Simulation summary

Task: estimate the HSE06 on r2SCAN geometries (VASP) result for substitutional N solute on the P site at a coherent (111) twin boundary in BP (space group F-43m, No. 216) (rotation twin, q = 0) (remark: not checked against measurements).
Answer: segregation energy at the site closest to the fault plane (negative = bound) 0.092 eV and segregation energy at the lowest-energy site near the fault (negative = bound) 0.002 eV

Task: estimate the r2SCAN+rVV10 on rescaled rev-vdW-DF2 geometries result for a single C-for-Al substitution in the terminating Al plane of NiAl(100) (C moves off-site on relaxation) (remark: the same calculation in rev-vdW-DF2 missed its lab check on pure metals; reference state: a host atom moved far off its site; reference state: metastable, as a structure with a displaced host atom lies lower).
Answer: energy change on moving the impurity to this site from an equivalent site 5.7 Å below the surface -2.73 eV

Q: What does r2SCAN (VASP) give for He in an interstitial site at the intrinsic (111) stacking fault in Au (space group Fm-3m, No. 225) (remark: not checked against measurements)?
A: The segregation energy for the most stable site in the planar fault, with negative values meaning binding is -0.142 eV.

Q: What does BEEF-vdW on rescaled rev-vdW-DF2 geometries give for the Pd_Si defect 2.1 Å beneath the Sc-terminated (010) surface of ScSi (axes c < a < b) (remark: the same calculation in rev-vdW-DF2 missed its lab check on pure metals; reference state: run without spin, though it may be magnetic)?
A: The energy change on moving the impurity to this site from an equivalent site 5.4 Å below the surface is -0.16 eV.

Task: estimate the PBEsol on r2SCAN geometries result for V_Ti at the maximum of the generalized stacking fault energy curve for 1/3[-12-10] slip on (10-10) in Ti (space group P6₃/mmc, No. 194) (remark: not checked against measurements; the defect leaves one of the sites that were tried; this method finds another magnetic state).
Answer: segregation energy at the site closest to the fault plane (negative = bound) -0.564 eV

Q: What does r2SCAN give for substitutional Cr on the Pt site at the maximum of the generalized stacking fault energy (GSFE) curve for 1/6[11-2] slip on the (111) plane in Pt (space group Fm-3m, No. 225) (remark: not checked against measurements; this method probably overstates the magnetism)?
A: The segregation energy at the site closest to the fault plane (negative = bound) is 0.055 eV, the segregation energy at the lowest-energy site near the fault (negative = bound) is -0.035 eV and the change in fault energy per 1% of sites, estimated for a dilute random solid solution is -2.4 mJ/m².

Q: What does PBEsol on rescaled r2SCAN geometries (VASP) give for substitutional O on the Sb sublattice at an anti-phase boundary on (110) in GaSb (space group F-43m, No. 216) (charge state +1) (remark: not checked against measurements; the charge may not stay on the guest; may be too low, as whole planes slid)?
A: The segregation energy at the site closest to the fault plane (negative = bound) is -0.034 eV and the segregation energy at the lowest-energy site near the fault (negative = bound) is -0.064 eV.

Task: estimate the PBEsol on rescaled r2SCAN geometries (VASP) result for Br_Se at the (0001) I2 stacking fault in CdSe (space group P6₃mc, No. 186) (charge state +1) (remark: not checked against measurements; uncertain by about 0.01 eV from the potential step across the fault).
Answer: dopant segregation energy at the site closest to the fault plane, taken from the side of the polar fault with the lower dopant energy, negative values meaning segregation is favored 0.025 eV and dopant segregation energy at the most favorable site near the fault, taken from the side of the polar fault with the lower dopant energy, negative values meaning segregation is favored 0.003 eV

Q: What does r2SCAN give for Nb substituting for Hf at the cation-centred (111) coherent twin boundary in HfN (space group Fm-3m, No. 225) (remark: not checked against measurements; the reference site may not be converged)?
A: The segregation energy at the site closest to the fault plane (negative = bound) is 0.120 eV and the change in fault energy per 1% of sites, estimated for a dilute random solid solution is 6.4 mJ/m².

Q: What does rev-vdW-DF2 give for Ta in place of one Co atom 1.9 Å below the Co/Si-terminated CoSi2(110) surface (Ta relaxes off the site) (remark: this method missed its lab check on pure metals; metastable, as the impurity lies lower away from the site; reference state: metastable, as the impurity lies lower away from the site)?
A: The energy change on moving the impurity to this site from an equivalent site 3.8 Å below the surface is -0.65 eV.

Task: estimate the PBEsol on rescaled r2SCAN geometries (VASP) result for Li in an interstitial site at the intrinsic (111) stacking fault in C (space group Fd-3m, No. 227) (charge state +1) (remark: not checked against measurements).
Answer: segregation energy for the most stable site in the planar fault, with negative values meaning binding -0.976 eV

Q: What does HSE06 on r2SCAN geometries (VASP) give for substitutional Be on the Al site at the (111) intrinsic stacking fault in AlN (space group F-43m, No. 216) (charge state -1) (remark: not checked against measurements; uncertain by about 0.02 eV from the potential step across the fault)?
A: The dopant segregation energy at the site closest to the fault plane, taken from the side of the polar fault with the lower dopant energy, negative values meaning segregation is favored is 0.234 eV and the dopant segregation energy at the most favorable site near the fault, taken from the side of the polar fault with the lower dopant energy, negative values meaning segregation is favored is 0.000 eV.